{"formula": "α-cristobalite SiO2(101) with 4.9 single Si-OH groups per nm²", "case": "reaction O-Si(OEt)3* + H2O + H2O → O-Si(OH)(OEt)2* + EtOH + H2O (co-reactant's ligand exchange; following O-H* + Si(OEt)4 → O-Si(OEt)3* + EtOH; the grafted Si is bonded to one O of the surface), 1.63 nm² cell", "xc": "r2SCAN+rVV10", "remark": "not checked against measurements", "ΔE_coads, both molecules before reaction, negative means bound [eV]": -1.25, "reaction energy from separated reactants to separated products [eV]": 0.20, "E_rxn at the most stable site found (separated products vs. separated reactants) [eV]": 0.11, "energy of reaction from isolated reactants to adsorbed products, before any product desorbs [eV]": -0.48, "total desorption energy of the two gaseous products [eV]": 0.69}